Computed values

interfacial Sn in the Cu(111)/TaN(111) coincidence cell (rocksalt TaN terminated by Ta), Γ = 1/0.72 atoms/nm², 13:9 interface supercell, twisted by 13.9°, TaN lattice strained -2.3% and -2.3% / r2SCAN (remark: this method missed its lab check; an idealized interface, with no sites tried inside the TaN; the partner has distorted; the conductor would break within itself first) / solute-induced change in the work of separation per solute atom in the Rice-Wang model, solute on the Cu side after fracture (negative = embrittling) -1.19 eV / change in the Griffith work of interfacial separation due to the solute (solute on the Cu fracture surface) -0.26 J/m²
2H-MoTe₂, C incorporated on the Te sublattice (C_Te) / r2SCAN+rVV10 / number of unpaired electrons in the 0 charge state 0.0 / number of unpaired electrons in the -1 charge state 1 / local magnetic moment on the C atom in charge state -1, within its PAW sphere 0.12 μB
ZnO (space group P63mc) with 2.08% Hf occupancy of the Zn sites (8.8×10²⁰ Hf atoms per cm³), periodic dopants in the neutral charge state, lattice vectors of the r2SCAN-relaxed undoped host, spin-orbit effects omitted / HSE06 on r2SCAN geometries (remark: not checked against measurements) / impurity scattering potential for electrons (rms matrix element times cell volume) at q = 0.60 Å⁻¹ and 1.05 eV from the conduction band edge 36 eV Å³
Si(OSiH₃)₃–Cl in an aqueous environment, prior to attack on the bond marked by the dash / ωB97M-V/SMD//B3LYP-D4 / WBI(Si–Cl_leaving) 0.84 / charge of the central Si in Knizia's intrinsic atomic orbital scheme 1.79 e / IAO charge on the leaving Cl -0.37 e / orbital energy of the HOMO -11.166 eV / LUMO energy (may be a diffuse state) 0.632 eV
the Hf vacancy on Si-terminated C49 HfSi2(021), ideal cut / RPBE (remark: the same calculation in r2SCAN missed its lab check on pure metals' adatoms; its lowest form is Si vacancy plus Hf vacancy plus Si adatom; a lower path may exist; a lower form of the defect may exist; another, rearranged cut of this plane is lower; this ideal face wouldn't be stable in equilibrium) / Em across [100] (from the lowest metastable state on the path) 3.11 eV / energy of the saddle point for diffusion perpendicular to [100] with respect to the unreconstructed defect 2.96 eV
hydroxylated monoclinic HfO2(-111), with 2.3 terminal OH and 2.3 bridging OH per nm², surface Hf atom (bonded to 7 O, and to F of the adsorbate; 1.9 Å below the adsorbate-free surface's top heavy atom) beside intact adsorbed MoF6, coverage 0.76 per nm² / PBEsol ΔSCF on r2SCAN+rVV10 geometries (remark: its lab check passed, but had no case like this; partly dissociated, with a bond stretched by over 18%; its calibration, in a metal, may not carry over; less sure for a transition metal in a compound) / Hf 4f7/2 binding energy (referenced to the vacuum level of the adsorbate-free surface, calibrated to one measured line) 21.35 eV
an O vacancy near the interface of Si4O5N2 on Si(001), 0.3 Å into the amorphous Si4O5N2 from interface 1, total charge 0, reaction: Si-Si + HF → Si-F + H-Si / RPBE + transition-state theory with a kT/h prefactor (remark: one path at one site in one model; not checked against measurements) / log10 of the ZPE-corrected reverse rate constant in s⁻¹ at 125 °C -15.2 / log10 of the ZPE-corrected reverse rate constant in s⁻¹ at 400 °C -3.5
[RhCl(PF₃)₂]2/purge/SiH₂I₂/purge sequence for thermal RhSi ALD on MnP-structured RhSi(011) with Si termination (cell axes b < a < c), doses: 10 Pa for 2 s then 100 Pa for 10 s, with 5 s purges / a mean-field microkinetic model on rev-vdW-DF2 (worse than guessing on published processes) (remark: this model missed its lab check; growth from the precursor alone may be false; some by-products' volatility is assumed; saturation is unsure, as dense layers rebuild the surface; by-products leave only because the model's crowding weakens their binding; self-limited growth; the amount may depend on the film's assumed reach) / net GPC (Rh, 400 °C) 29 atoms/nm² / net GPC (Si, 400 °C) 39 atoms/nm²